Calculated properties

Compound & System & Theory & Remark & Bader charge on the reacting Cu atom in the transition state [e] & Bader charge on the reacting Ru atom in the transition state [e] & Bader charge on the reacting C atom in the transition state [e] \\
\hline
bare Cu(111) & reaction Ru(tmm)(CO)3 → Ru(tmm)(CO)2* + CO* (Ru(tmm)(CO)3 = tricarbonyl(trimethylenemethane)ruthenium) at a full inhibitor layer of 1,3-dimethylimidazol-2-ylidene (bound by IMe → C5H7N2* + ½ H2; 3.4 per nm²), 1.48 nm² cell & r2SCAN+rVV10 & an unconfirmed saddle & -0.04 & 0.84 & 1.14 \\